Calculations on Sr5Tl3 (#140) with r²SCAN+rVV10 yield a largest site-resolved magnetic moment of 0.19 μ_B, a saturation magnetization of 0.00 T, an absolute DOS spin polarization at E_F of 0.00 % and an energy gain of the FM state over the most stable alternative spin configuration of -8 meV per magnetic atom.